First-principles data

| compound | symmetry | case | functional | remark | result |
|---|---|---|---|---|---|
| cubic Y2O3 | Ia-3 | Si on Y's site next to a vacancy of O, charge 0, spin 1/2, on the Y site with 6 O at a mean 2.28 Å, about C1 symmetry, nucleus: Y with 5 O at 2.17 to 2.33 Å, 3.95 Å from the atom with the most spin | r²SCAN on HSE06 geometries | this charge is never the stable one | net spin on the atom (in its Voronoi cell) 0.077 electrons |
| diamond cubic Si | - | iron at an interstitial site complexed with a substitutional gold impurity ($\mathrm{Fe_{i}}$–$\mathrm{Au_{Si}}$), charge -1, spin 2, about Cs symmetry, nucleus: Si with 4 Si at 2.36 Å, 6.05 Å from the atom with the most spin, mean of 2 alike | DFT-HSE06 | the ground state is unsure | net spin on the atom (in its Voronoi cell) 0.019 electrons; net s spin on the atom (in its PAW sphere) 0.002 electrons; net p spin on the atom (in its PAW sphere) 0.007 electrons; net d spin on the atom (in its PAW sphere) 0.001 electrons |